Calculated properties

According to TPSS, Ge3 Sn1 (space group P-4m2, tetragonal) has a mean density of states in a window of roughly ±0.2 eV centred on E_F of 0.058 states/eV per atom.
At the PBE level, Ge1 Hf1 Rh1 (space group P-62m, hexagonal) (+1% uniaxial strain along [0001]) shows a mean density of states in a window of roughly ±0.2 eV centred on E_F of 0.652 states/eV per atom, an energy difference ΔE with respect to the unstrained lattice of 0.689 meV atom⁻¹ and an applied uniaxial stress (σ > 0 for tension) of 1.209 GPa.
At the PBEsol level, A15 Ta3Sb shows a mean density of states in a window of roughly ±0.2 eV centred on E_F of 0.346 states/eV per atom.
At the LAK level, In2PBi (space group R3m) shows a mean density of states in a window of roughly ±0.2 eV centred on E_F of 0.114 states/eV per atom.
At the PBEsol level, C2 Ga1 V1 (space group P3m1, trigonal) (+2.4% biaxial strain in the (0001) plane) shows a mean density of states in a window of roughly ±0.2 eV centred on E_F of 0.299 states/eV per atom, an energy difference ΔE with respect to the unstrained lattice of 14.42 meV atom⁻¹ and a mean biaxial stress (tension positive) of 8.358 GPa.
According to revTPSS, TiCoNiSi3 (space group R3m) (+2% biaxial strain in the (0001) plane, other dimensions held) has a mean density of states in a window of roughly ±0.2 eV centred on E_F of 0.465 states/eV per atom.
At the PBE level, Hf1 O4 V1 (space group I-4m2, tetragonal) shows a mean density of states in a window of roughly ±0.2 eV centred on E_F of 0.582 states/eV per atom, a spin polarisation near the Fermi level of 98.58 % and a largest atomic spin magnetic moment of 1.030 μB.
At the PBE level, Co1 Pt1 Si2 (space group P21, monoclinic) (-1% biaxial strain in the (001) plane) shows a mean density of states in a window of roughly ±0.2 eV centred on E_F of 0.396 states/eV per atom, an energy difference ΔE with respect to the unstrained lattice of 0.922 meV atom⁻¹ and a mean biaxial stress (tension positive) of -1.237 GPa.
At the PBE level, Ga1 O6 Ti3 (space group R3, rhombohedral) shows a mean density of states in a window of roughly ±0.2 eV centred on E_F of 0.606 states/eV per atom, a spin polarisation near the Fermi level of 13.30 % and a largest atomic spin magnetic moment of 0.345 μB.
At the rSCAN level, Ge2 Hf1 Si2 Ta1 (space group C2, monoclinic) (on the lattice of TiTaGe2Si2) shows a mean density of states in a window of roughly ±0.2 eV centred on E_F of 0.217 states/eV per atom.
According to PBEsol, L11 PtAg (space group R-3m, rhombohedral) has a mean density of states in a window of roughly ±0.2 eV centred on E_F of 0.394 states/eV per atom and an average Fermi velocity of 8.419 10⁵ m/s.
At the LDA level, Nb1 O4 Ti1 (space group I-4m2, tetragonal) shows a mean density of states in a window of roughly ±0.2 eV centred on E_F of 0.677 states/eV per atom, a spin polarisation near the Fermi level of 50.70 % and a largest atomic spin magnetic moment of 0.395 μB.
According to PBE+D3(BJ), Ag3 In3 Li2 (space group Cm, monoclinic) (+1.5% biaxial strain in the (001) plane) (remark: doubtful: the k-mesh, or the interpolation on it, may be too coarse) has a mean density of states in a window of roughly ±0.2 eV centred on E_F of 0.289 states/eV per atom.
At the PBEsol level, gamma-TiCu (at 20 GPa) shows a mean density of states in a window of roughly ±0.2 eV centred on E_F of 0.537 states/eV per atom and an average Fermi velocity of 4.251 10⁵ m/s.
At the PW91 level, O4 Ru1 V1 (space group Cmmm, orthorhombic) shows a mean density of states in a window of roughly ±0.2 eV centred on E_F of 0.579 states/eV per atom.
According to r²SCAN, Bi1 Cu1 H4 (space group Cmmm, orthorhombic) has a mean density of states in a window of roughly ±0.2 eV centred on E_F of 0.169 states/eV per atom.